## Cu₂O(100) with a bridging OH density of 5.6 nm⁻², as a model of the native oxide on Cu, H2O adsorbed on a full inhibitor layer of bis(dimethylamino)dimethylsilane (bound by SiMe2(NMe2)2 + H* → SiC4H12N* + C2H7N; 1.4 per nm²), surface cell area 1.43 nm², p = 10 Pa
transition-state theory on r²SCAN+rVV10 results
remark: this method missed its lab check on layers' densities and losses
log10 θeq of the intact molecule at 250 °C, neglecting reactions: -5.7

## amorphous Al₂O₃ with 7.2 OH/nm², full inhibitor layer of trimethoxy(phenyl)silane (bound by SiPh(OMe)3 + H* → SiC8H11O2* + CH4O), 1.11 nm² slab cell, inhibitor loading 2.7 molecules/nm²
rev-vdW-DF2//r²SCAN+rVV10 results
remark: r2SCAN+rVV10 missed its lab check on layers' densities and losses; one patch of a glass that a learned potential made; sensitive to the site; the full layer is bonded otherwise than a lone molecule; the slab has a lower form
mean reaction energy per molecule: -0.73 eV
adsorption reaction energy of the weakest-bound molecule in the layer (negative = exothermic): -0.54 eV

## missing oxygen atom in an amorphous InGaZnO₄ network quenched at 3 K/ps, 168-atom model no. 7
DD-PBE0 + transition-state theory with r²SCAN prefactors results
remark: a learned potential made the glass; not checked against measurements
base-10 logarithm of the defect diffusivity in cm²/s at 100 °C, Fermi energy at the conduction band edge, with trapping at charge 0: -34.3
base-10 logarithm of the defect diffusivity in cm²/s at 200 °C, Fermi energy at the conduction band edge, with trapping at charge 0: -27.3
base-10 logarithm of the defect diffusivity in cm²/s at 300 °C, Fermi energy at the conduction band edge, with trapping at charge 0: -22.7
base-10 logarithm of the defect diffusivity in cm²/s at 400 °C, Fermi energy at the conduction band edge, with trapping at charge 0: -19.4

## chlorine loss from adsorbed SiClOH (SiClOH* → SiOH* + Cl*) on the Mo/Si-terminated (110) slab of tetragonal MoSi₂
rev-vdW-DF2 results
remark: this method missed its lab check; the top lies below the separated reactants or products
activation energy from the adsorbed reactant: -0.01 eV

## 5-coordinated surface site of ScF₃ (100), reaction Sc(CH3)2* + F* + CH4(g) → Sc(CH3)3* + HF(g) at a top Sc atom (originally bonded to 5 F), simulation cell with a 1.62 nm² cross-section parallel to the surface
ωB97M-V//r²SCAN+rVV10 results
remark: not checked against measurements
reaction energy for uptake of the ligand: 2.67 eV

## freestanding anatase (I41/amd) TiO₂ (001) slab with 8 cation layers, clean surface
HSE06 on r²SCAN+rVV10 geometries results
remark: not checked against measurements; these methods wrongly put other TiO2 phases below rutile
E − E_bulk(rutile, P42/mnm): 151.9 meV per cation
energy of the parent bulk crystal relative to bulk rutile (P42/mnm): -91.7 meV per cation

## bond scission of adsorbed PFO that gives PF* and O* on ruthenium (0001)
optB88-vdW//rev-vdW-DF2 results
remark: the same calculation in rev-vdW-DF2 missed its lab check
activation energy from the adsorbed reactant: 1.00 eV

## In-Zn-O in the amorphous phase (In:Zn at. ratio 1:2), O atom (bonded to 1 In and 3 Zn; 3.05 Å from the defect) at interstitial H (charge -1; as H on metal; nearest metals Zn at 1.6 Å, Zn at 1.8 Å, Zn at 2.3 Å, Zn at 3.1 Å and In at 3.3 Å)
LAK on r²SCAN geometries results
remark: such values missed their lab check; a learned potential made the glass; usually not the lowest form at this charge; includes a lasting rearrangement of the glass
¹⁷O NMR quadrupolar coupling parameter C_Q: 2.23 MHz

## O at an interstitial site in amorphous Ga-Zn oxide (Ga:Zn = 5:1 at. ratio), at a site where it rests at charge 0 as a peroxide ion, with O bonded to Ga at 1.84 Å, and O bonded to Ga at 1.87 Å, Ga at 1.93 Å, Fermi level at the conduction band minimum, against ½O2
HSE06 (relaxed in HSE06) results
remark: a learned potential made the glass; not checked against measurements, and a related check on crystals missed; one site in one model
E_form, charge state 0: 1.35 eV
E_form, charge state -2: -2.01 eV

## AlN(101̄0) with full NH₂ coverage of the surface Al sites and full H coverage of the surface N sites (one per site), reaction N-H* + AlBr3 → N-AlBr2* + HBr (first ligand exchange), cell cross-section 0.93 nm² parallel to the surface
r²SCAN+rVV10 results
ZPE contribution to the surface reaction barrier Ea, referenced to the adsorbed reactant: -0.01 eV
ΔE_ZPE of the TS with respect to the separated reactants: 0.05 eV
ΔZPE_ads before reaction: 0.05 eV
ZPE(separated products) − ZPE(separated reactants): -0.14 eV

## 4H-CSi in P6₃mc, (Si_C + Oᵢ) complex, 4H polytype, charge +2, C1 symmetry, local vibrational mode: the 4th highest of 5, mostly of atoms other than the defect's O and Si, in a phonon gap
DFT-r2SCAN results
remark: its lab check passed, but had no case like this
isotopic shift Δν in the harmonic approximation (³⁰Si relative to ²⁸Si at the Si atom of the defect): -1.3 cm-1
¹²C→¹³C isotope shift of the harmonic frequency for one C atom 2.04 Å from the defect's Si: -16.5 cm-1

## ionizing collision of an electron with a free AsFBr molecule producing AsBr + F⁺ + 2e
PBE0-D3(BJ)//ωB97X-D3(BJ) results
remark: not checked against measurements
0 K thermochemical limit for the reaction: 21.66 eV

## clean C54-TiSi₂(001) relative to a-SiO₂ with a surface coverage of 4.1 OH nm⁻², initial uptake of Hf(NO3)4 with no inhibitor, precursor pressure of 10 Pa
transition-state theory on optB88-vdW//r²SCAN+rVV10 (no better than guessing on published processes) results
remark: r2SCAN+rVV10 missed its lab check on sticking probabilities; first steps on ideal surfaces, not a film's selectivity; one patch of a glass that a learned potential made; the slab has a lower form; this approach missed its lab check on selectivity; uptake on TiSi2(001) may be too high
lg of the uptake rate on TiSi₂(001) relative to that on SiO₂, at 250 °C: 2.4
lg of the uptake rate on TiSi₂(001) relative to that on SiO₂, at 350 °C: 3.0

## interfacial Si in the Ir(111)/Ta-TaN(0001) coincidence interface (Ta-terminated TaN, WC structure type), substitution at the most compressed Ir site, coverage one solute per 1.02 nm², 16 and 13 surface cells matched, relative rotation 13.9°, TaN strained 2.7% and 2.7%
DFT-r2SCAN results
remark: not checked against measurements; an idealized interface, with no sites tried inside the TaN
segregation energy relative to a substitutional site in bulk Ir (negative = favorable segregation): -0.08 eV

## AlP in F4̄3m, Ge_P at the (111) intrinsic stacking fault, net charge -1 e
PBEsol on rescaled r²SCAN geometries (VASP) results
remark: not checked against measurements; uncertain by about 0.005 eV from the potential step across the fault
dopant segregation energy at the site closest to the fault plane, taken from the side of the polar fault with the lower dopant energy, negative values meaning segregation is favored: 0.008 eV
minimum segregation energy over sites near the planar fault, for the side of the polar fault on which the defect has the lower energy, negative if bound to the fault: -0.009 eV

## amorphous-phase Si₃N₄, reaction Si-N + H2 → Si-H + H-N of one molecule with one Si-N bond, for one representative 1.74 Å Si–N bond, attacked Si coordinated by 4 N, leaving N by 3 Si, at 93° and 145° to the breaking bond
r²SCAN on r²SCAN+rVV10 geometries results
remark: the same calculation in r2SCAN+rVV10 missed its lab check on reaction energies; a learned potential made the glass; the attacked bond doesn't fully break
net reaction energy E_rxn (reference: molecule in vacuum and empty glass matrix, negative values favorable): 1.24 eV